r2SCAN meta-GGA gives KCuHfS3 in Cmcm a root mean square displacement (RMSD) of Hf along the crystallographic a axis at 298 K of 0.076 Å, a r.m.s. amplitude of vibration of hafnium parallel to the b axis at 298 K of 0.100 Å, an rms displacement of Hf along c at 298 K of 0.087 Å, a root mean square displacement (RMSD) of S along the crystallographic a axis at 298 K of 0.085 Å, a r.m.s. amplitude of vibration of sulfur parallel to the b axis at 298 K of 0.095 Å and an rms displacement of S along c at 298 K of 0.087 Å.
r2SCAN+U gives MnGa2TeO8 in Cmmm (for T = 300 K) a size of cubic forces relative to harmonic forces in per cent for classical thermal motion of 12, a % of heat-carrying phonon scattering from 4ph processes of 10 and a Wigner coherence term as a percentage of total κL of 1.
HSE06 with spin–orbit coupling predicts that electrons in the conduction band of BiInSe3 in Cmc2_1 has an absolute Seebeck coefficient S(T = 900 K) at doping level N = 1e+18 cm⁻³ of -552 uV/K, an absolute Seebeck coefficient S(T = 900 K) at doping level N = 1e+19 cm⁻³ of -362 uV/K, an absolute Seebeck coefficient S(T = 900 K) at doping level N = 1e+20 cm⁻³ of -203 uV/K and an absolute Seebeck coefficient S(T = 900 K) at doping level N = 1e+21 cm⁻³ of -103 uV/K.
r2SCAN+U gives V(SeO3)2 in P2_1/c (for T = 300 K) a frequency at which the normalised accumulated lattice thermal conductivity reaches 50% of 48 1/cm and a frequency at which the normalised accumulated lattice thermal conductivity reaches 90% of 198 1/cm.
HSE06 with spin–orbit coupling predicts that electrons in the conduction band of IrBi2 in P2_1/c has an absolute Seebeck coefficient S(T = 900 K) at doping level N = 1e+18 cm⁻³ of -4 uV/K, an absolute Seebeck coefficient S(T = 900 K) at doping level N = 1e+19 cm⁻³ of -29 uV/K, an absolute Seebeck coefficient S(T = 900 K) at doping level N = 1e+20 cm⁻³ of -165 uV/K and an absolute Seebeck coefficient S(T = 900 K) at doping level N = 1e+21 cm⁻³ of -118 uV/K.
r2SCAN with spin–orbit coupling gives p-type conduction in InRhO3 perovskite (remark: The undoped crystal's own electrons and holes change the coefficient by 10 μV/K or more up to 10¹⁹ per cm³ at 900 K, and the second set's often at heavier doping and lower temperature too. Those values, of which some even have their sign reversed, hang on the gap, and on giving electrons and holes the same relaxation time. r2SCAN usually makes a gap too narrow. HSE06 gives these bands a gap of 2.17 eV) an absolute Seebeck coefficient S(T = 900 K) at doping level N = 1e+18 cm⁻³ of -83 uV/K, an absolute Seebeck coefficient S(T = 900 K) at doping level N = 1e+19 cm⁻³ of 529 uV/K, an absolute Seebeck coefficient S(T = 900 K) at doping level N = 1e+20 cm⁻³ of 430 uV/K and an absolute Seebeck coefficient S(T = 900 K) at doping level N = 1e+21 cm⁻³ of 235 uV/K.
r2SCAN+U predicts that A-phase vanadium(IV) oxide in P4/ncc (for T = 600 K) has a single-grain lattice thermal conductivity κl (a axis, 100 nm grain) of 2.9 W/m·K, a grain-interior phonon thermal conductivity parallel to b at 100 nm grain size of 2.9 W/m·K and a single-grain lattice thermal conductivity κl (c axis, 100 nm grain) of 4.2 W/m·K.
r2SCAN with spin–orbit coupling predicts that electrons in the conduction band of Sr2AuN in Cmcm (remark: The undoped crystal's own electrons and holes change the coefficient by 10 μV/K or more up to 10²⁰ per cm³ at 300 K, up to 10²⁰ at 600 K and up to 10²⁰ at 900 K, and the second set's often at heavier doping and lower temperature too. Those values hang on the gap, and on giving electrons and holes the same relaxation time. r2SCAN can close a real gap. HSE06 gives these bands a gap of 0.05 eV) has an absolute Seebeck coefficient S(T = 900 K) at doping level N = 1e+18 cm⁻³ of -50 uV/K, an absolute Seebeck coefficient S(T = 900 K) at doping level N = 1e+19 cm⁻³ of -51 uV/K, an absolute Seebeck coefficient S(T = 900 K) at doping level N = 1e+20 cm⁻³ of -64 uV/K and an absolute Seebeck coefficient S(T = 900 K) at doping level N = 1e+21 cm⁻³ of -60 uV/K.
r2SCAN with spin–orbit coupling predicts that holes in ZnInGaSe4 in I-4 has an absolute Seebeck coefficient S(T = 600 K) at doping level N = 1e+18 cm⁻³ of 629 uV/K, an absolute Seebeck coefficient S(T = 600 K) at doping level N = 1e+19 cm⁻³ of 432 uV/K, an absolute Seebeck coefficient S(T = 600 K) at doping level N = 1e+20 cm⁻³ of 245 uV/K and an absolute Seebeck coefficient S(T = 600 K) at doping level N = 1e+21 cm⁻³ of 104 uV/K.
r2SCAN meta-GGA predicts that RhSb2 in P21/c (at 300 K) has a single-grain lattice thermal conductivity κl (a axis, 100 nm grain) of 7.9 W/m·K, a grain-interior phonon thermal conductivity parallel to b at 100 nm grain size of 9.7 W/m·K and a single-grain lattice thermal conductivity κl (c axis, 100 nm grain) of 8.6 W/m·K.
HSE06 with spin–orbit coupling gives holes in scheelite-type LuVO4 in I41/a an absolute Seebeck coefficient S(T = 900 K) at doping level N = 1e+18 cm⁻³ of 853 uV/K, an absolute Seebeck coefficient S(T = 900 K) at doping level N = 1e+19 cm⁻³ of 655 uV/K, an absolute Seebeck coefficient S(T = 900 K) at doping level N = 1e+20 cm⁻³ of 457 uV/K and an absolute Seebeck coefficient S(T = 900 K) at doping level N = 1e+21 cm⁻³ of 259 uV/K.
r2SCAN+rVV10 predicts that MgIn2Se4 in R-3m has a heat capacity per unit mass at constant volume and 298 K of 0.291 J/(g K).
r2SCAN with spin–orbit coupling predicts that YAgTe2 in P-42_1m (remark: The undoped crystal's own electrons and holes change the coefficient by 10 μV/K or more up to 10¹⁸ per cm³ at 900 K, and the second set's often at heavier doping and lower temperature too. Those values hang on the gap, and on giving electrons and holes the same relaxation time. r2SCAN usually makes a gap too narrow. HSE06 gives these bands a gap of 1.38 eV) has an intrinsic Seebeck coefficient at 600 K with DOS scattering of 333 uV/K and an intrinsic Seebeck coefficient at 900 K with DOS scattering of 236 uV/K.
r2SCAN and HSE06 gives Sr2PtN2 in I4/mmm a maximum polar-mode LO frequency ωLO of 734 1/cm.
r2SCAN and r2SCAN+rVV10 predicts that titanium(IV) fluoride (TiF4) in P-1 has an optical dielectric constant of 2.41, an ionic dielectric constant ε_ion of 3.49, a real part of the refractive index of 1.55, an optical birefringence of 0.121, a normal-incidence reflectance below the band gap of 0.047 and a clamped-ion polarisability of 4.91 Å³ per formula unit.
r2SCAN+rVV10 predicts that Cs3SbS3 in P2_13 (for T = 300 K) has a frequency at which the normalised accumulated lattice thermal conductivity reaches 50% of 16 1/cm and a frequency at which the normalised accumulated lattice thermal conductivity reaches 90% of 43 1/cm.
r2SCAN meta-GGA predicts that Zr2Ni2AlSb in I-42d has an rms atomic displacement of zirconium per Cartesian direction at 298 K of 0.063 Å, an rms atomic displacement of nickel per Cartesian direction at 298 K of 0.067 Å, an rms atomic displacement of aluminum per Cartesian direction at 298 K of 0.073 Å and an rms atomic displacement of antimony per Cartesian direction at 298 K of 0.063 Å.
r2SCAN+U and HSE06 predicts that K2CoCr4O14·2H2O in P-1 has a ν of the strongest IR band of 744 1/cm, an infrared intensity IIR of the strongest IR-active phonon of 4084 km/mol, a total infrared intensity of 16581 km/mol and a maximum polar-mode LO frequency ωLO of 3579 1/cm.
r2SCAN with spin–orbit coupling predicts that electrons in AlGeP in P3m1 (remark: The undoped crystal's own electrons and holes change the coefficient by 10 μV/K or more up to 10¹⁸ per cm³ at 900 K, and the second set's often at heavier doping and lower temperature too. Those values hang on the gap, and on giving electrons and holes the same relaxation time. r2SCAN usually makes a gap too narrow. HSE06 gives these bands a gap of 1.20 eV) has an absolute Seebeck coefficient S(T = 300 K) at doping level N = 1e+18 cm⁻³ of -521 uV/K, an absolute Seebeck coefficient S(T = 300 K) at doping level N = 1e+19 cm⁻³ of -324 uV/K, an absolute Seebeck coefficient S(T = 300 K) at doping level N = 1e+20 cm⁻³ of -146 uV/K and an absolute Seebeck coefficient S(T = 300 K) at doping level N = 1e+21 cm⁻³ of -45 uV/K.
r2SCAN with spin–orbit coupling gives electrons in the conduction band of kieserite-type MgSeO4·H2O in C2/c a max. power factor/τ (T = 300 K) of 3.0 ×10¹⁰ W/(m K² s), a max. power factor/τ (T = 600 K) of 8.3 ×10¹⁰ W/(m K² s) and a max. power factor/τ (T = 900 K) of 15 ×10¹⁰ W/(m K² s).
r2SCAN meta-GGA predicts that TiW3 in P4/mmm has a maximum phonon energy of 38 meV.
r2SCAN with spin–orbit coupling predicts that electrons in the conduction band of CuBeGaSe3 in Cm has an absolute Seebeck coefficient S(T = 900 K) at doping level N = 1e+18 cm⁻³ of -532 uV/K, an absolute Seebeck coefficient S(T = 900 K) at doping level N = 1e+19 cm⁻³ of -350 uV/K, an absolute Seebeck coefficient S(T = 900 K) at doping level N = 1e+20 cm⁻³ of -190 uV/K and an absolute Seebeck coefficient S(T = 900 K) at doping level N = 1e+21 cm⁻³ of -78 uV/K.
r2SCAN with spin–orbit coupling gives p-type conduction in La2Hf2O5S2 in I4/mmm an absolute Seebeck coefficient S(T = 300 K) at doping level N = 1e+18 cm⁻³ of 510 uV/K, an absolute Seebeck coefficient S(T = 300 K) at doping level N = 1e+19 cm⁻³ of 314 uV/K, an absolute Seebeck coefficient S(T = 300 K) at doping level N = 1e+20 cm⁻³ of 141 uV/K and an absolute Seebeck coefficient S(T = 300 K) at doping level N = 1e+21 cm⁻³ of 48 uV/K.
r2SCAN with spin–orbit coupling gives electrons in LiNb3O8 in C2/c an absolute Seebeck coefficient S(T = 300 K) at doping level N = 1e+18 cm⁻³ of -620 uV/K, an absolute Seebeck coefficient S(T = 300 K) at doping level N = 1e+19 cm⁻³ of -422 uV/K, an absolute Seebeck coefficient S(T = 300 K) at doping level N = 1e+20 cm⁻³ of -230 uV/K and an absolute Seebeck coefficient S(T = 300 K) at doping level N = 1e+21 cm⁻³ of -71 uV/K.
r2SCAN+U+rVV10 predicts that PaTiI6 in P-31m has an average phonon frequency of the Pa atoms of 96 1/cm, an average phonon frequency of the Ti atoms of 169 1/cm and an average phonon frequency of the I atoms of 78 1/cm.
r2SCAN meta-GGA predicts that ScHfTaO6 in P4_2nm (remark: signs depend on the cell's orientation) has a second-order NLO tensor element d31 of 0.67 pm/V and a second-order NLO tensor element d33 of -0.64 pm/V.
r2SCAN with spin–orbit coupling predicts that AgGaP2S6 in C2 has a Seebeck coefficient S of the undoped material in its most conductive direction at 900 K of -392 uV/K, a zero-doping Seebeck coefficient at 900 K in the second most conductive principal direction of -142 uV/K and a 900 K undoped thermopower along the axis of third-highest σ of -558 uV/K.
r2SCAN meta-GGA predicts that YSnF7 in P2_1 has a spontaneous polarization of 0.4 μC cm⁻², a barrier height for polarisation switching, upper bound of 0.4 meV atom⁻¹, a polar well depth ΔE per atom (upper bound) of 0.4 meV atom⁻¹ and a total-energy difference E(nonpolar reference) − E(polar) of 0.4 meV atom⁻¹.
r2SCAN meta-GGA gives YAl3C3 in P63/mmc a per cent change in a-axis length for a unit-cell volume change of 1 per cent of 0.32 and a percent c-axis strain at 1% volumetric strain of 0.36.
r2SCAN meta-GGA gives gallium orthotantalate (GaTaO4) in Pnc2 (for T = 600 K) a lattice thermal conductivity along the a axis of 4.0 W/m·K, a b-direction phonon thermal conductivity kph of 3.9 W/m·K and a LTC along the c-axis of 2.8 W/m·K.
HSE06 hybrid DFT predicts that SrMg2WN4 in Pmn21 has an optical dielectric constant of 4.55, a real part of the refractive index of 2.13, an optical birefringence of 0.033, a normal-incidence reflectance below the band gap of 0.131 and a clamped-ion polarisability of 15.2 Å³ per formula unit.
r2SCAN and r2SCAN+rVV10 predicts that Ba2SrBi2 in Cmc2_1 has an optical dielectric constant of 8.63, an ionic dielectric constant ε_ion of 8.21, a real part of the refractive index of 2.94, an optical birefringence of 0.030, a normal-incidence reflectance below the band gap of 0.242 and a clamped-ion polarisability of 38.7 Å³ per formula unit.